cubic Co2VGe [No. 225] was studied in phonons alone in PBEsol, with the spins held in order, at 300 K, where its electron MFP for e-ph scattering ℓ_e-ph(300 K) equals 1.3 nm and its electron-phonon resistivity ρ_e-ph at T = 300 K equals 98.66 μΩ cm.
Within Boltzmann equation in the hybrid HSE06, with Sc's mass set to 118.7, orthorhombic NaScSnO4 [No. 26] (temperature: 300, mass of: Sc, mass: 118.7) is found to have a HSE06 Boltzmann-transport mean phonon thermal conductivity at 300 K with mass substitution on one element of 6.54 W/m-K, a largest principal value of the HSE06 BTE lattice thermal conductivity tensor at 300 K after mass substitution on one element of 11.66 W/m-K, a phonon thermal conductivity κ_ph in the lowest-κ direction at 300 K, from the Boltzmann equation with the HSE06 hybrid functional and a modified mass for one element of 3.76 W/m-K, a κ_L,max/κ_L,min at 300 K (HSE06 phonon BTE, mass of one element altered) of 3.10, a HSE06-BTE mean phonon thermal conductivity κ_ph at 300 K with no isotope disorder and the mass of one element substituted of 6.57 W/m-K and a HSE06-BTE average phonon linewidth normalized by frequency at 300 K with mass substitution on one element of 1.91 %.
Within DFT-r2SCAN, hexagonal Pd2Si is found to have a net magnetization of 0.00 μB/atom.
orthorhombic La3ZnO6 [No. 36] was studied in Meep, on r2SCAN, where its ER of the wire-grid polarizer (WGP) at 248 nm equals 2.4 dB and its optical transmission through the wire-grid polarizer (WGP) at 248 nm equals 92 %.
Within DFT-r2SCAN, tetragonal Fe13Co3 [No. 123] is found to have a bulk modulus B of 192 GPa.
Within DFT-HSE06, trigonal BaZnO2 [No. 152] is found to have a net magnetization of 0.00 μB/atom.
monoclinic Cu2B2Se3S [No. 5] was studied in r2SCAN, of the electrons alone, at long wavelengths, where its n_max − n_min equals 0.079 and its index of refraction (n) equals 2.935.
monoclinic La3CoZn (20-1) [No. 12] (nonmagnetic calculation) was studied in DFT-r2SCAN, where its E_surf equals 0.80 J m-2.
orthorhombic PbMnO(BO3) [No. 62] was studied in r2SCAN+U, where its bulk modulus B equals 65 GPa.
Within DFT-r2SCAN, cubic Mg3Ni2Zn [No. 227] is found to have a cell volume per atom of 15.5 Å^3/atom.
Within ensemble Monte Carlo (on r2SCAN's valleys corrected by HSE06, with an input set by hand), baddeleyite (ZrO2) (bands: hse06, direction: fastest, kelvin: 600, field: 100, length: 50, alpha: 0.07) (remark: with an input chosen by hand, still rising where the simulation ends) is found to have a maximum of the electron velocity–field curve at 600 K of 0.993 10⁷ cm/s.
Within DFT-HSE06, orthorhombic BaY2MgO5 [No. 62] is found to have a formation enthalpy of -3.25 eV/atom.
chalcopyrite AgGaS2 [I-42d] (bands: hse06, direction: fastest, kelvin: 300, field: 100, length: 50, deformation: 1.5) was studied in ensemble Monte Carlo (on r2SCAN's valleys corrected by HSE06, with an input set by hand) (remark: with an input chosen by hand), where its average electron transit velocity for the first 50 nm traveled in a 100 kV/cm field equals 2.48 10⁷ cm/s and its Monte Carlo electron mobility along the field equals 680 cm²/Vs.
Within DFT-r2SCAN, hexagonal NbSi2 (10-10) is found to have an electron work function of 3.95 eV. As measured, NbSi2 (P6222) has a work function of 4.19 eV (298 K).
Within r2SCAN, from the Fermi surface, monoclinic Ti6ON5 [No. 12] is found to have a mean intraband plasma frequency of 4.86 eV.
cubic CuZn7 [No. 225] was studied in DFT-r2SCAN, where its formation enthalpy equals 0.01 eV/atom.
orthorhombic Al2O3 [No. 33] was studied in DFT-r2SCAN, where its net magnetization equals 0.00 μB/atom.
Within vdW-DF-cx, monoclinic AsSeS [No. 12] is found to have a calculated density of 4.73 g/cc, an energy relative to competing phases of 73 meV atom⁻¹ and a DOS at E_F of 0.05 per eV per atom.
Within DFT-r2SCAN, tetragonal MnGaGe [No. 129] is found to have a cell volume per atom of 16.2 Å^3/atom.
beta-GeS2 was studied in HSE06+D3, where its calculated minimum vertical gap between the valence and conduction bands equals 3.50 eV, its calculated density equals 3.07 g/cc and its energy relative to competing phases equals 13 meV atom⁻¹. In the lab, it shows a density of 2.935 g/cm³ (α (high-temperature form)).
The (130) surface of Y3CBi [Cmmm] was studied in DFT-r2SCAN, where its electron work function equals 2.76 eV.
orthorhombic Li2C2 [No. 71] was studied in a photodiode's simulation (drift-diffusion, with HSE06's gap and AMSET on r2SCAN's bands) (remark: for evenly absorbed light, since the calculation absorbs none), where its photodiode f_3dB equals 0.48 GHz and its J_sat equals 65.2 A/cm².
orthorhombic Mg2C3 [No. 58] was studied in DFT-r2SCAN, where its phonon thermal conductivity κ_ph in the direction where it is highest, from the Boltzmann equation with r2SCAN at 300 K equals 33.24 W/m-K and its relative increase in r²SCAN κ_lat at T = 300 K on removing phonon-isotope scattering equals 5.2 %.
rhombohedral Zr2NiAl3 [No. 166] was studied in DFT-r2SCAN, where its bulk modulus B equals 131 GPa.
shandite-type Rh3In2S2 was studied in DFT-r2SCAN, where its net magnetization equals 0.00 μB/atom.
tetragonal Ba2YCu3O6 [P4/mmm] was studied in derived from displacements and Berry phases for the dielectric response (r2SCAN+U), where its ω_min of the polar optical modes equals 97 cm⁻¹.
Within r2SCAN+D4, cubic IrSbTe [No. 198] is found to have an electron effective mass in the lightest direction of 0.91 m0, an electron effective mass in the heaviest direction of 0.91 m0, an electron DOS mass of 0.87 m0, an interband spacing to the next-higher band at the electron band edge of 0.41 eV, a closest approach in energy of the next band to the lowest conduction band in the vicinity of the CBM of 0.28 eV and an energy separation between the CBM and the opposite-spin conduction band edge of 0.00 eV.
monoclinic Cu2MgSiSeS3 [No. 8] was studied in DFT-r2SCAN, where its r2SCAN-BTE κ_l ∥ a at 300 K equals 5.53 W/m-K, its r2SCAN lattice thermal conductivity κ_L in the b direction at 300 K from the phonon Boltzmann equation equals 5.64 W/m-K, its κ_L along c at 300 K (r2SCAN-BTE) equals 5.23 W/m-K, its phonon mean free path at 50% cumulative lattice thermal conductivity at 300 K (BTE, r2SCAN) equals 136.4 nm, its κ_L (avg., isotopically pure, 300 K, r2SCAN-BTE) equals 5.38 W/m-K and its four-phonon contribution to the total scattering rate of heat-carrying phonons at 300 K (BTE, r2SCAN) equals 12.5 %.
cubic Fe7Co [No. 229] was studied in DFT-r2SCAN, where its formation enthalpy equals -0.06 eV/atom.
trigonal DyTiSbO6 (0001) [No. 149] was studied in DFT-r2SCAN, where its E_surf equals 1.29 J m-2.
Within DFT-r2SCAN, trigonal HgBi2 (01-11) [No. 164] is found to have an E_surf of 0.27 J m-2.
Within DFT-r2SCAN, Fe3GaSn2 [P6/mmm] is found to have a bulk modulus B of 107 GPa.